First-principles data

With PBE0-D3(BJ), we obtain for the gas-phase reaction Al(N(CH3)2)2Br → AlH(N(CH3)2)Br + CH3NCH2 (remark: not checked against measurements) a reaction enthalpy at 298 K of 174.7 kJ/mol and a reaction entropy at 298 K and 1 bar of 172 J/(mol K).

Calculations on a Hf atom (bonded to 12 C) of intact adsorbed HfCp2Me2 on uncovered (0001) face of ruthenium (adsorbate coverage of 0.99 per nm²) with r2SCAN+rVV10 (remark: at best metastable, as a reacted form is lower) yield a shortest bond length Hf-C of 2.23 Å, a longest bond length Hf-C of 2.60 Å and a height above the adsorbate-free surface's top heavy atom of 4.4 Å.

Calculations on the elementary step SiF2I2* + * → SiFI2* + F* on CoSi2(111) with Si termination with r2SCAN+rVV10//rev-vdW-DF2 (remark: the same calculation in rev-vdW-DF2 missed its lab check; the path may rise further; only an estimate, as no saddle converged) yield an activation barrier from the adsorbed reactant of 0.97 eV and an energy of the transition state relative to the gas-phase reactant of 0.47 eV.

Calculations on the gas-phase reaction cyclo[CH2CH2CH2CH2CH2CH2] → cyclo[CH2CH2CH2CH2CHCH] + H2 with r2SCAN+rVV10//ωB97M-V (remark: the same calculation in ωB97M-V missed its lab check on main-group barriers) yield an activation enthalpy at 298 K (one step) of 481.9 kJ/mol.